Compound, Space group, Case, Functional, Remark, Result
corundum (alumina), -, "rhodium replacing aluminum, spin-1 center in the -2 charge state, symmetry close to C3", DD-PBE0 on HSE06 geometries, -, net spin on all the Al atoms 0.00 electrons; net spin on all the O atoms 0.35 electrons; net spin on all the Rh atoms 1.65 electrons
AlN (aluminum nitride), -, "calcium replacing aluminum, q = 0, S = 1/2, approximate Cs symmetry", HSE06, -, net spin on all the Al atoms -0.01 electrons; net spin on all the Ca atoms 0.05 electrons; net spin on all the N atoms 0.96 electrons
ordered Hf₀.₅Zr₀.₅O₂, "Pc, monoclinic", "pair made of aluminum replacing zirconium and fluorine replacing oxygen, polar orthorhombic phase, alternating Hf/Zr (001) layers, charge state +1, S = 1/2, O site coordinated by 2 Hf and 1 Zr (average distance 2.11 Å), approximately C1 symmetry", PBEsol on HSE06 geometries, "a lower, rearranged state exists", net spin on all the Al atoms -0.01 electrons; net spin on all the F atoms 0.00 electrons; net spin on all the Hf atoms -0.01 electrons; net spin on all the O atoms 1.02 electrons; net spin on all the Zr atoms 0.00 electrons
rutile (titanium dioxide), -, "pair made of aluminum replacing titanium and magnesium replacing titanium, charge state 0, total spin 1/2, approximate point group C1", PBEsol on HSE06 geometries, "a lower, rearranged state exists", net spin on all the Al atoms 0.00 electrons; net spin on all the Mg atoms 0.01 electrons; net spin on all the O atoms 1.02 electrons; net spin on all the Ti atoms -0.02 electrons
wurtzite GaN, P63mc, "Al on Ga's site next to Ca on Ga's site, charge 0, spin 1/2, about C1 symmetry", r²SCAN on HSE06 geometries, -, net spin on all the Al atoms 0.00 electrons; net spin on all the Ca atoms 0.04 electrons; net spin on all the Ga atoms -0.03 electrons; net spin on all the N atoms 0.99 electrons
monoclinic hafnium oxide, -, "pair made of aluminum replacing hafnium and niobium replacing hafnium, charge state +1, total spin 1/2, approximate point group C1", r²SCAN on HSE06 geometries, "a lower, rearranged state exists", net spin on all the Al atoms -0.01 electrons; net spin on all the Hf atoms -0.03 electrons; net spin on all the Nb atoms 0.00 electrons; net spin on all the O atoms 1.04 electrons
hexagonal lanthanum oxide, "P3̄m1, trigonal", "pair made of aluminum replacing lanthanum and aluminum replacing lanthanum, charge state +1, total spin 1/2, approximate point group C1", HSE06, -, net spin on all the Al atoms 0.00 electrons; net spin on all the La atoms -0.01 electrons; net spin on all the O atoms 1.01 electrons